Computed values

Calculations on an N vacancy near the interface of SiO₂ on Si₃N₄ (0.7 angstroms inside the Si₃N₄ (amorphous) from interface 1) with r2SCAN (remark: one site in one model; the defect moves or rebonds away from this site; the same calculation in HSE06 missed its lab check) yield an E(+1/-1) − E_V, with E_V of amorphous Si₃N₄ of 2.43 eV.